DFT results

According to PBEsol on HSE06 geometries, the model's 3 O atoms bonded to two Zn, one Ga and one In in the amorphous In3GaZn2O8 in a stack of a-HfO₂ on a-In₃GaZn₂O₈ (remark: atoms' shifts narrowly missed their lab check; one small model of the interface) has a mean initial-state O 1s binding-energy shift (relative to the mean line inside the amorphous In3GaZn2O8) of 0.06 eV, a lowest initial-state O 1s binding-energy shift (relative to the mean line inside the amorphous In3GaZn2O8) of -0.28 eV and a highest initial-state O 1s binding-energy shift (relative to the mean line inside the amorphous In3GaZn2O8) of 0.27 eV.